## platinum pernitride (PtN$_2$) (Pa$\bar{3}$, No. 205), (111) biaxial strain, ε$_∥$ = -1.5%, ε$_⊥$ = 0
r²SCAN+rVV10 results
mean electron effective mass: 0.66 m_e

## Al$_7$P$_6$Sb (Cm, No. 8), at a pressure of 2 GPa
r2SCAN results
remark: doubtful
mean electron effective mass: 0.32 m_e

## Na$_3$SiTe$_3$ (C2/m, No. 12)
r2SCAN results
mean electron effective mass: 0.42 m_e

## C$_{18}$H$_{16}$S$_2$ (P2$_1$/c, No. 14), at a pressure of 3 GPa
HSE06+D3(BJ) results
remark: doubtful: the cell isn't fully relaxed
mean electron effective mass: 2.26 m_e

## C$_2$H$_6$Cl$_5$SeTa (Cmc2$_1$, No. 36), -1% biaxial strain parallel to (001)
HSE06+D3 results
remark: doubtful
mean electron effective mass: 4.89 m_e

## Ca$_3$Sc$_3$Sn$_2$TaO$_{14}$ (P321, No. 150), at a pressure of 12 GPa
PBEsol results
mean electron effective mass: 0.57 m_e

## NaCa$_4$Ta$_3$O$_{12}$ (Im$\bar{3}$m, No. 229)
HSE06 results
mean electron effective mass: 0.69 m_e

## thortveitite-type magnesium pyroarsenate (C2/m, No. 12), under uniaxial strain of +2% in the [010] direction
mTASK results
mean electron effective mass: 0.51 m_e